Calculated properties

We ran DFT-r2SCAN on triclinic Cu2GeO5 in P-1 and found that its density is 5.65 g/cm³, its energy above competing phases is 96 meV/atom and its cohesive energy is 4.21 eV/atom. When a (110)-oriented surface of tetragonal Be2SiSe4 in I-4 is calculated with r2SCAN+rVV10, the surface energy is 0.90 J/m2. We ran DFT-r2SCAN on tetragonal Mn2Si in P4/nmm and found that its energy of formation is -0.27 eV/atom. When tetragonal AlZnIr4Fe2 in P4/mmm is calculated with DFT-r2SCAN, the volume is 13.5 Å³/atom.